DFT results

gaseous SiH3(NH2), name: aminosilane by r2SCAN-D4//ωB97X-D3(BJ) (remark: not checked against measurements) → vertical IE 9.67 eV, adiabatic IE 9.26 eV
layered hexagonal AlN (layers constrained to be planar) co-doped with 4.17% Mg on the cation sublattice and 4.17% O on the anion sublattice, stress-free, one quasi-random Al46Mg2N46O2 cell by DFT (PBEsol) (remark: the same calculation in HSE06 missed its lab check) → computed VBM–CBM gap (counting any defect levels) 3.20 eV
gas-phase reaction SiF3(OiPr) → SiF3(OH) + propene by PBE0-D3(BJ) (remark: not checked against measurements) → ΔH(298 K) of reaction 71.3 kJ mol⁻¹, ΔrS(298 K, 1 bar) 173 J/(mol K)
SiO2(101) surface (α-cristobalite) bearing 4.9 OH/nm² as single silanols, reaction O-Hf(MeCp)2(OMe)* + H2O → O-Hf(MeCp)(OH)(OMe)* + MeCpH (co-reactant's ligand exchange; following O-H* + Hf(MeCp)2Me(OMe) → O-Hf(MeCp)2(OMe)* + CH4; the grafted Hf is bonded to one O of the surface), 1.63 nm² cell by transition-state theory on ωB97M-V//r2SCAN+rVV10 (remark: r2SCAN+rVV10 missed its lab check on barriers; a higher saddle may lie on the way) → log10 of the reaction rate per free site in s⁻¹ from the gas at 1 Torr and 100 °C -6.3, log10 of the reaction rate per free site in s⁻¹ from the gas at 1 Torr and 200 °C -4.5, log10 of the reaction rate per free site in s⁻¹ from the gas at 1 Torr and 300 °C -3.3, log10 of the reaction rate per free site in s⁻¹ from the gas at 1 Torr and 400 °C -2.4, log10[k(100 °C)/s⁻¹], starting from the adsorbed state -3.6, log10[k(200 °C)/s⁻¹], starting from the adsorbed state -0.1
non-crystalline InGaZnO4 formed by cooling at 3 kelvin per picosecond, O atom (bonded to 1 In, 2 Ga and 1 Zn; 2.61 Å from the defect) at an O vacancy holding two H (charge +2; as one H on metal and a hydroxyl; the missing O was bonded to 3 In and 1 Zn; nearest metals In at 2.1 Å, In at 2.1 Å, In at 2.6 Å, Zn at 2.7 Å and Ga at 3.2 Å) by r2SCAN meta-GGA (remark: such values missed their lab check; a learned potential made the glass) → ¹⁷O quadrupole coupling C_Q (eQV_zz/h) 2.01 MHz, quadrupolar asymmetry parameter ηQ 0.53
[Hg(NH3)3(H2O)2]²⁺ dissolved in water, trigonal bipyramidal, singlet by B3LYP-D4/C-PCM with no outer waters → shortest bond length from Hg to ammonia 2.211 Å, longest bond length from Hg to ammonia 2.326 Å, distance from Hg to the nearest coordinated water oxygen 2.699 Å, longest Hg–O(H2O) bond 2.705 Å
amorphous In-Ga-Zn-O (In:Ga:Zn = 5:1:3), Ga atom (bonded to 4 O; 3.06 Å from the defect) at interstitial H (charge -1; as H on metal; nearest metals Zn at 1.7 Å, Ga at 1.7 Å, Zn at 2.8 Å, Zn at 2.9 Å and Ga at 3.1 Å) by r2SCAN meta-GGA (remark: such values missed their lab check; a learned potential made the glass; usually not the lowest form at this charge; includes a lasting rearrangement of the glass) → ⁷¹Ga quadrupole coupling constant (C_Q) -10.0 MHz, quadrupolar asymmetry parameter ηQ 0.82
4H-SiC, Mg substituting for C (Mg_C), 4H polytype, quasi-cubic (k) C site, charge +2, 2 unpaired electrons, Mg relaxed off the site, no free-carrier scattering, 1e20 defects/cm³ by r2SCAN + T-matrix and Boltzmann transport (remark: this method missed its lab check on dopants that give free carriers; the defect's scattering is probably a little low; leaves out scattering by the defect's spin or reorientation) → average inverse relaxation time for phonon-defect scattering at 2 THz (force-constant change ΔK only) 0.78 ns⁻¹, average inverse relaxation time for phonon-defect scattering at 3 THz (force-constant change ΔK only) 7.1 ns⁻¹, average inverse relaxation time for phonon-defect scattering at 4 THz (force-constant change ΔK only) 300 ns⁻¹, average inverse relaxation time for phonon-defect scattering at 6 THz (force-constant change ΔK only) 85 ns⁻¹, average inverse relaxation time for phonon-defect scattering at 8 THz (force-constant change ΔK only) 200 ns⁻¹, average inverse relaxation time for phonon-defect scattering at 12 THz (force-constant change ΔK only) 230 ns⁻¹
organosilicate glass (SiCOH) with one methyl group to three Si (modelled as Si30C10O55H30), one H2 molecule, at one cell's bottleneck, in a ring of 13 Si and 13 O atoms, centred 1.55 Å from the nearest atom of the undisturbed glass, closest contact H to H 2.10 Å, at the transition state by r2SCAN+rVV10 (remark: the glass is a bond-switching model) → rigid-host harmonic ω_max of the guest 4430 cm-1, ω_harm of the guest (2nd highest mode, fixed host) 510 cm-1, 3rd highest harmonic vibrational wavenumber of the guest in the rigid glass 340 cm-1, 4th highest harmonic vibrational wavenumber of the guest in the rigid glass 230 cm-1, 5th highest harmonic vibrational wavenumber of the guest in the rigid glass 220 cm-1
bare (100) surface of TiN, ordered monolayer of the alkyne C10H18 (R-C≡CH → RCC* + ½ H2, R = octyl) by BEEF-vdW on rev-vdW-DF2 geometries (remark: not checked against measurements; a small difference, which magnifies errors) → energy change per molecule added on taking the packing density from 3.20 to 3.74 per nm² (negative if energy is released) -0.9 eV, energy change per molecule added on taking the packing density from 3.74 to 4.48 per nm² (negative if energy is released) -0.9 eV
Mo in Im-3m, in tension along [211], other stresses relaxed by r2SCAN meta-GGA → small-strain Young's modulus 294 GPa
β-Si3N4(0001) with 6.0 NH2 and 6.0 NH per nm², reaction N-H* + ZnEt2 → N-ZnEt* + C2H6 (first ligand exchange), 1.50 nm² cell by rev-vdW-DF2//r2SCAN+rVV10 (remark: r2SCAN+rVV10 missed its lab check on barriers) → activation energy from the adsorbed state 1.24 eV, saddle-point energy relative to the separated reactants 0.72 eV, reverse activation barrier measured from the adsorbed final state 1.78 eV, overall energy barrier including desorption (largest rise from any state to a later one) 1.24 eV
HfNi4As2 in No. 136, r2SCAN structure by LAK → ⟨vF⟩ 2.90 ×10⁵ m/s
an isolated pair of neutral Ir and Pb atoms, lowest electronic state found, relative to the separate atoms by scalar-relativistic MP2 (remark: not checked against measurements) → E_int at R = 0.45 Å 8221.9 eV, E_int at R = 1 Å 376.1 eV, E_int at R = 1.1 Å 240.9 eV
w-AlN, O substituting for N neighboring Si substituting for Al (O_N–Si_Al), in its lowest form at each charge by HSE06 hybrid DFT (remark: the pair may not be bound; not checked against measurements) → relaxation volume of the defect with charge +2, electron chemical potential at the VBM -2.8 Å3, relaxation volume at charge +2, Fermi level at the bottom of the conduction band 11.2 Å3, slope of defect formation energy vs. (001) biaxial tensile strain, charge state +2, Fermi level at VBM 255 meV/%, ∂E_form/∂ε for [100] uniaxial loading with free lateral relaxation, tensile strain positive, charge +2, Fermi energy at the VBM 90 meV/%
H-covered Si0.5Ge0.5(100) surface (2×1, 1 H on each dimer atom), etch step (*GeH)(*Si)2SiF + HF(g) + H2O(g) → (*Si)2SiF2 + *GeH2 + H2O(g) (HF breaking the Si-Ge dimer bond, with H2O as the proton's relay), at the Si that starts bonded to F at 1.62, Si at 2.35, Si at 2.36 and Ge at 2.46 Å, whose 2.46 Å bond breaks, 1.22 nm² cell by HSE06-D3(BJ)//r2SCAN+rVV10 with a ωB97M-V cluster correction (remark: not checked against measurements; one random arrangement of the alloy) → E_coads (both molecules before reaction, negative when bound) -0.76 eV, reaction energy from separated reactants to separated products -1.52 eV, adsorbed product complex energy with respect to the isolated reactants -1.71 eV, energy required to desorb the volatile reaction product 0.19 eV